Computed values

compound & case & theory & remark & result \\
\hline
CHCCCHCHO* dissociation to CHCCCHCO* + H* at the (100) surface of rhodium & - & harmonic transition-state theory on rev-vdW-DF2 & this method missed its lab check on barriers & log10(k$_f$/s⁻¹) at 200 °C 10.3; log10(k$_f$/s⁻¹) at 300 °C 10.8; log10(k$_f$/s⁻¹) at 400 °C 11.1; log10 of the reverse rate constant in s⁻¹ at 300 °C, per site at unit coverages 5.7 \\
the reaction HfCl4* + SiCl3* → HfCl3* + SiCl4* on Si-terminated HfSi(210) (axes b < c < a) & - & harmonic transition-state theory on optB88-vdW//rev-vdW-DF2 & the same calculation in rev-vdW-DF2 missed its lab check on barriers; further bonds break past the saddle & common logarithm of the rate constant of the forward reaction in s⁻¹ per site, at 200 °C and unit coverages -10.8; common logarithm of the rate constant of the forward reaction in s⁻¹ per site, at 300 °C and unit coverages -6.4; common logarithm of the rate constant of the forward reaction in s⁻¹ per site, at 400 °C and unit coverages -3.3; log10 of the reverse rate constant in s⁻¹ at 300 °C, per site at unit coverages 13.1 \\
the reaction Al(dmap)I* → Al(dmap)* + I* on Al-terminated Ni2Al3(10-11) & dmap: 1-dimethylamino-2-propoxide & harmonic transition-state theory on RPBE//rev-vdW-DF2 & - & log10(k$_f$/s⁻¹) at 200 °C 10.0; log10(k$_f$/s⁻¹) at 300 °C 10.4; log10(k$_f$/s⁻¹) at 400 °C 10.8; log10 of the reverse rate constant in s⁻¹ at 300 °C, per site at unit coverages 8.0 \\
reaction Al(C2H5)(Cp)* → Al(Cp)* + C2H5* on Al/Cu-terminated θ-CuAl2(101) & - & harmonic transition-state theory on rev-vdW-DF2 & this method missed its lab check on barriers & log10(k$_f$/s⁻¹) at 200 °C 6.4; log10(k$_f$/s⁻¹) at 300 °C 7.5; log10(k$_f$/s⁻¹) at 400 °C 8.2; log10 of the reverse rate constant in s⁻¹ at 300 °C, per site at unit coverages 5.8 \\
reaction Cu(cod)* → Cu* + cod* on Al/Cu-terminated η2-CuAl(001) (axes b < c < a) & cod: 1,5-cyclooctadiene & harmonic transition-state theory on optB88-vdW//rev-vdW-DF2 & the same calculation in rev-vdW-DF2 missed its lab check on barriers & log10(k$_f$/s⁻¹) at 200 °C 5.7; log10(k$_f$/s⁻¹) at 300 °C 7.0; log10(k$_f$/s⁻¹) at 400 °C 7.9; log10 of the reverse rate constant in s⁻¹ at 300 °C, per site at unit coverages 6.0 \\
the reaction SiCl4* → SiCl3* + Cl* on Si-terminated tetragonal WSi2(112) precovered with 6.4 Br per nm² & 1.24 nm² cell & harmonic transition-state theory on r2SCAN+rVV10//rev-vdW-DF2 & the same calculation in rev-vdW-DF2 missed its lab check on clean surfaces' barriers; the surface itself rearranges; the layer rearranges into a lower form than its reference; the layer has a lower arrangement that the search missed; counts from the reactant's rearranged layer; the top may be too high, as its layer is in a higher form than the reactant's; may be too fast, as any rise to the separated fragments isn't counted & log10(k$_f$/s⁻¹) at 200 °C -8.8; log10(k$_f$/s⁻¹) at 300 °C -5.2; log10(k$_f$/s⁻¹) at 400 °C -2.7 \\
the reaction Ti(CH3NCH2)(N(CH3)2)3* → Ti(N(CH3)2)3* + CH3NCH2* on Si/Ti-terminated Ti5Si3(0001) & - & harmonic transition-state theory on RPBE//rev-vdW-DF2 & the program warned about an electronic state; no saddle, as the path falls straight to the products & log10(k$_f$/s⁻¹) at 200 °C 9.7; log10(k$_f$/s⁻¹) at 300 °C 10.1; log10(k$_f$/s⁻¹) at 400 °C 10.5; log10 of the reverse rate constant in s⁻¹ at 300 °C, per site at unit coverages -0.1 \\
the reaction Hf(NH2)I4* → HfI4* + NH2* on Hf/N-terminated HfN(100) & - & harmonic transition-state theory on optB88-vdW//rev-vdW-DF2 & the same calculation in rev-vdW-DF2 missed its lab check on barriers & log10(k$_f$/s⁻¹) at 200 °C 2.0; log10(k$_f$/s⁻¹) at 300 °C 3.9; log10(k$_f$/s⁻¹) at 400 °C 5.2; log10 of the reverse rate constant in s⁻¹ at 300 °C, per site at unit coverages 3.4 \\
*HI → *H + *I on Ir(111), I precoverage 5.8 atoms/nm² & slab cell with a surface area of 1.03 nm² & harmonic transition-state theory on r2SCAN+rVV10//rev-vdW-DF2 & the same calculation in rev-vdW-DF2 missed its lab check on clean surfaces' barriers & log10(k$_f$/s⁻¹) at 200 °C 11.7; log10(k$_f$/s⁻¹) at 300 °C 12.0; log10(k$_f$/s⁻¹) at 400 °C 12.1; log10 of the reverse rate constant in s⁻¹ at 300 °C, per site at unit coverages 3.4 \\
the reaction cyclo[CH(CH3)CH2N(CH3)2SiHO]* → SiHOCH(CH2N(CH3)2)(CH3)* on Ni(111) & - & harmonic transition-state theory on RPBE//rev-vdW-DF2 & only an estimate, as no saddle converged & log10(k$_f$/s⁻¹) at 200 °C 6.0; log10(k$_f$/s⁻¹) at 300 °C 7.2; log10(k$_f$/s⁻¹) at 400 °C 8.0; log₁₀ of the backward rate constant k$_b$ (s⁻¹) at 300 °C 13.1 \\
reaction Si3H8* → SiH3SiH2* + SiH3* on Ni-terminated δ-Ni2Si(100) (axes b < a < c) precovered with 2.9 CH2CHCH2 per nm² & slab cell with a surface area of 1.05 nm² & harmonic transition-state theory on RPBE//rev-vdW-DF2 & the layer rearranges into a higher form than its reference, and a lower one may exist; an adsorbate has partly split; it may split as it lands & log10(k$_f$/s⁻¹) at 200 °C 5.7; log10(k$_f$/s⁻¹) at 300 °C 7.0; log10(k$_f$/s⁻¹) at 400 °C 7.9 \\
NH$_3$* + O* → NH$_2$* + OH* step on the (110) facet of tetragonal-phase MoSi$_2$ with Mo/Si termination & - & harmonic transition-state theory on rev-vdW-DF2 & this method missed its lab check on barriers & common logarithm of the rate constant of the forward reaction in s⁻¹ per site, at 200 °C and unit coverages 2.0; common logarithm of the rate constant of the forward reaction in s⁻¹ per site, at 300 °C and unit coverages 3.7; common logarithm of the rate constant of the forward reaction in s⁻¹ per site, at 400 °C and unit coverages 4.8; log10 of the reverse rate constant in s⁻¹ at 300 °C, per site at unit coverages 9.0 \\
reaction Ru(chd)(CO)3* → Ru(chd)(CO)2* + CO* on Al-terminated RuAl(100) precovered with 1.9 CH3CH(CH2)CH3 per nm² & 1.61 nm² cell, chd: 1,3-cyclohexadiene & harmonic transition-state theory on rev-vdW-DF2 & this method missed its lab check on clean surfaces' barriers; DFT didn't follow the whole path; may be too fast, as any rise to the separated fragments isn't counted & log10(k$_f$/s⁻¹) at 200 °C 8.5; log10(k$_f$/s⁻¹) at 300 °C 9.1; log10(k$_f$/s⁻¹) at 400 °C 9.6 \\
reaction Ru(CH2CHCH2)2(cod)* → Ru(CH2CHCH2)(CH2CHCH)(cod)* + H* on Ru(0001) precovered with 7.5 O per nm² & 1.59 nm² cell, cod: 1,5-cyclooctadiene & harmonic transition-state theory on rev-vdW-DF2 & this method missed its lab check on clean surfaces' barriers; may be too fast, as any rise to the separated fragments isn't counted & log10(k$_f$/s⁻¹) at 200 °C 6.8; log10(k$_f$/s⁻¹) at 300 °C 7.8; log10(k$_f$/s⁻¹) at 400 °C 8.6 \\
the reaction CH3CH2OH* → CH2CH2OH* + H* on Mo(110) precovered with 3.6 PF3 per nm² & 1.12 nm² cell & harmonic transition-state theory on optB88-vdW//rev-vdW-DF2 & the same calculation in rev-vdW-DF2 missed its lab check on clean surfaces' barriers & log10(k$_f$/s⁻¹) at 200 °C 5.6; log10(k$_f$/s⁻¹) at 300 °C 6.7; log10(k$_f$/s⁻¹) at 400 °C 7.5; log10 of the reverse rate constant in s⁻¹ at 300 °C, per site at unit coverages 2.7 \\
reaction Ni(iPr-amd)2* + H* → Ni(iPr-amd)* + HiPr-amd* on Al-terminated NiAl(100) & HiPr-amd: N,N'-diisopropylacetamidine, iPr-amd: N,N'-diisopropylacetamidinate & harmonic transition-state theory on optB88-vdW//rev-vdW-DF2 & the same calculation in rev-vdW-DF2 missed its lab check on barriers; an adsorbed state has a lower form, perhaps behind a barrier; the path may rise further; a lower minimum lies just before the saddle; only an estimate, as no saddle converged & common logarithm of the rate constant of the forward reaction in s⁻¹ per site, at 200 °C and unit coverages 13.0; common logarithm of the rate constant of the forward reaction in s⁻¹ per site, at 300 °C and unit coverages 13.0; common logarithm of the rate constant of the forward reaction in s⁻¹ per site, at 400 °C and unit coverages 12.6 \\
Si(CH$_3$)$_3$(OH)* → Si(CH$_3$)$_2$(OH)* + CH$_3$* on W(110) & - & harmonic transition-state theory on optB88-vdW//rev-vdW-DF2 & the same calculation in rev-vdW-DF2 missed its lab check on barriers & log10(k$_f$/s⁻¹) at 200 °C 2.2; log10(k$_f$/s⁻¹) at 300 °C 3.8; log10(k$_f$/s⁻¹) at 400 °C 5.0; log10 of the reverse rate constant in s⁻¹ at 300 °C, per site at unit coverages -1.9; log10 of the reactive sticking coefficient at 300 °C -3.6 \\
elementary step Si$_3$H$_8$(ads) + Cl(ads) → SiH$_3$SiH$_2$SiH$_2$(ads) + HCl(ads) on Si-terminated NiSi$_2$(111) at a precoverage of 8.7 Cl nm⁻² & slab cell with a surface area of 1.15 nm² & harmonic transition-state theory on optB88-vdW//rev-vdW-DF2 & the same calculation in rev-vdW-DF2 missed its lab check on clean surfaces' barriers; the surface itself rearranges; the layer rearranges into a higher form than its reference, and a lower one may exist; the barrier may be too high, as the path starts above the reactants' lowest state; only an estimate, as no saddle converged & common logarithm of the rate constant of the forward reaction in s⁻¹ per site, at 200 °C and unit coverages -15.2; common logarithm of the rate constant of the forward reaction in s⁻¹ per site, at 300 °C and unit coverages -10.5; common logarithm of the rate constant of the forward reaction in s⁻¹ per site, at 400 °C and unit coverages -7.2; log10 of the reverse rate constant in s⁻¹ at 300 °C, per site at unit coverages -4.9 \\
the reaction CH3C(O)2CHC(CH3)O* → CH3C(CH)O* + CH3C(O)O* on Pt(111) & - & harmonic transition-state theory on RPBE//rev-vdW-DF2 & - & log10(k$_f$/s⁻¹) at 200 °C 12.2; log10(k$_f$/s⁻¹) at 300 °C 12.3; log10(k$_f$/s⁻¹) at 400 °C 12.5; log10 of the reverse rate constant in s⁻¹ at 300 °C, per site at unit coverages -5.2 \\
PH$_2$(a) → PH(a) + H(a) on the Si-terminated (110) face of Mo$_5$Si$_3$ & - & harmonic transition-state theory on r2SCAN+rVV10//rev-vdW-DF2 & the same calculation in rev-vdW-DF2 missed its lab check on barriers; the barrier may be too low, as DFT didn't follow the whole path & log10(k$_f$/s⁻¹) at 200 °C 2.7; log10(k$_f$/s⁻¹) at 300 °C 4.6; log10(k$_f$/s⁻¹) at 400 °C 5.9; log10 of the reverse rate constant in s⁻¹ at 300 °C, per site at unit coverages 4.6 \\
reaction Co(iPr-dad)2* → Co(iPr-dad)* + iPr-dad* on Co/Si-terminated CoSi(100) precovered with 3.8 I per nm² & 1.56 nm² cell, iPr-dad: 1,4-diisopropyl-1,4-diazabutadiene & harmonic transition-state theory on optB88-vdW//rev-vdW-DF2 & the same calculation in rev-vdW-DF2 missed its lab check on clean surfaces' barriers; the barrier may be too high, as the path starts above the reactants' lowest state; the search may have missed a lower arrangement of the layer; a lower path may have been missed; DFT didn't follow the whole path; may be too fast, as any rise to the separated fragments isn't counted & log10(k$_f$/s⁻¹) at 200 °C -3.3; log10(k$_f$/s⁻¹) at 300 °C -0.5; log10(k$_f$/s⁻¹) at 400 °C 1.5 \\
nitrogen transfer from HCN* to the Sc/Si-terminated ScSi(010) surface (c < a < b axis convention) to give CH* and N* & - & harmonic transition-state theory on r2SCAN+rVV10//rev-vdW-DF2 & the same calculation in rev-vdW-DF2 missed its lab check on barriers & log10(k$_f$/s⁻¹) at 200 °C 3.9; log10(k$_f$/s⁻¹) at 300 °C 5.5; log10(k$_f$/s⁻¹) at 400 °C 6.5; log10 of the reactive sticking coefficient at 300 °C 0.0 \\
reaction Co(CO)$_4$* + O* → Co(CO)$_3$* + CO$_2$* on the Co(0001) surface & - & harmonic transition-state theory on rev-vdW-DF2 & this method missed its lab check on barriers; a ligand is bound by another atom than usual; a lower path, on which other bonds change too, may exist; only an estimate, as no saddle converged & common logarithm of the rate constant of the forward reaction in s⁻¹ per site, at 200 °C and unit coverages -9.6; common logarithm of the rate constant of the forward reaction in s⁻¹ per site, at 300 °C and unit coverages -5.7; common logarithm of the rate constant of the forward reaction in s⁻¹ per site, at 400 °C and unit coverages -2.9; log10 of the reverse rate constant in s⁻¹ at 300 °C, per site at unit coverages 1.3 \\
the reaction SiH3CH3* → SiH2CH3* + H* on Si-terminated TaSi2(10-12) precovered with 7.9 Br per nm² & 1.53 nm² cell & harmonic transition-state theory on optB88-vdW//rev-vdW-DF2 & the same calculation in rev-vdW-DF2 missed its lab check on clean surfaces' barriers; the surface itself rearranges; an adsorbed state may be short-lived; the layer has a lower arrangement that the search missed; the layer rearranges into a higher form than its reference, and a lower one may exist; may include a further rebuilding of the surface; only an estimate, as no saddle converged & log10(k$_f$/s⁻¹) at 200 °C -2.0; log10(k$_f$/s⁻¹) at 300 °C 0.3; log10(k$_f$/s⁻¹) at 400 °C 1.9 \\
SiH$_2$Cl$_2$* → SiHCl$_2$* + H* on Ni/Si-terminated NiSi(111) with 1.9 Me-amd per nm² & 1.54 nm² cell, Me-amd: N,N'-dimethylacetamidinate & harmonic transition-state theory on optB88-vdW//rev-vdW-DF2 & the same calculation in rev-vdW-DF2 missed its lab check on clean surfaces' barriers; an adsorbed state may be short-lived; the barrier may be too high, as the path starts above the reactants' lowest state; the layer rearranges into a higher form than its reference, and a lower one may exist; the search may have missed a lower arrangement of the layer; the saddle is mainly another motion than the bond's breaking & log10(k$_f$/s⁻¹) at 200 °C 6.5; log10(k$_f$/s⁻¹) at 300 °C 7.4; log10(k$_f$/s⁻¹) at 400 °C 8.1 \\
Si$_2$Cl$_6$* → SiCl$_2$SiCl$_3$* + Cl* on Si-terminated NbSi$_2$(10$\bar{1}$2) with 13.7 Si/nm² preadsorbed & slab cell with a surface area of 1.53 nm² & harmonic transition-state theory on RPBE//rev-vdW-DF2 & the layer has a lower arrangement that the search missed; may be too fast, as any rise to the separated fragments isn't counted; the reactant is unbound in this method, so this means little & log10(k$_f$/s⁻¹) at 200 °C 6.4; log10(k$_f$/s⁻¹) at 300 °C 7.4; log10(k$_f$/s⁻¹) at 400 °C 8.1 \\
reaction TaH2Cp2* → TaH2(Cp)* + (Cp)* on N-terminated ε-TaN(10-11) & - & harmonic transition-state theory on rev-vdW-DF2 & this method missed its lab check on barriers; an adsorbate's ring lies on the surface, and has nearly left its metal & log10(k$_f$/s⁻¹) at 200 °C 8.8; log10(k$_f$/s⁻¹) at 300 °C 9.6; log10(k$_f$/s⁻¹) at 400 °C 10.2 \\
cyclo[C(CH$_2$CH$_3$)(SiI$_2$)CHCHCHCH]* → cyclo[C(CH$_2$CH$_3$)(SiI)CHCHCHCH]* + I* on Co/Si-terminated CoSi$_2$(110) & - & harmonic transition-state theory on r2SCAN+rVV10//rev-vdW-DF2 & the same calculation in rev-vdW-DF2 missed its lab check on barriers & log10(k$_f$/s⁻¹) at 200 °C 11.1; log10(k$_f$/s⁻¹) at 300 °C 11.4; log10(k$_f$/s⁻¹) at 400 °C 11.6; log10 of the reverse rate constant in s⁻¹ at 300 °C, per site at unit coverages 8.3 \\
reaction Zr(CH3O)* → Zr* + CH3O* on Al-terminated D023-ZrAl3(110) & - & harmonic transition-state theory on r2SCAN+rVV10//rev-vdW-DF2 & the same calculation in rev-vdW-DF2 missed its lab check on barriers & log10(k$_f$/s⁻¹) at 200 °C -3.9; log10(k$_f$/s⁻¹) at 300 °C -1.1; log10(k$_f$/s⁻¹) at 400 °C 0.8; log10 of the reverse rate constant in s⁻¹ at 300 °C, per site at unit coverages 3.7 \\
the reaction MoCl4* → MoCl3* + Cl* on Si-terminated Mo3Si(110) precovered with 7.4 Cl per nm² & 1.35 nm² cell & harmonic transition-state theory on r2SCAN+rVV10//rev-vdW-DF2 & the same calculation in rev-vdW-DF2 missed its lab check on clean surfaces' barriers; the layer rearranges into a higher form than its reference, and a lower one may exist; may be too fast, as any rise to the separated fragments isn't counted & log10(k$_f$/s⁻¹) at 200 °C 9.4; log10(k$_f$/s⁻¹) at 300 °C 9.9; log10(k$_f$/s⁻¹) at 400 °C 10.2 \\
*MoP(PF$_3$)$_3$ → *MoP(PF$_3$)$_2$ + *PF$_3$ on β-Mo$_2$N(001) (Mo/N-terminated) & - & harmonic transition-state theory on rev-vdW-DF2 & this method missed its lab check on barriers; the program warned about an electronic state; only an estimate, as no saddle converged & log10(k$_f$/s⁻¹) at 200 °C 10.5; log10(k$_f$/s⁻¹) at 300 °C 11.0; log10(k$_f$/s⁻¹) at 400 °C 11.3; log10 of the reverse rate constant in s⁻¹ at 300 °C, per site at unit coverages 13.1 \\